Calculated properties

Formula, Symmetry, Theory, Formation energy per atom [eV per atom]
CdAl2Te4, I-42m, r2SCAN+rVV10, -0.54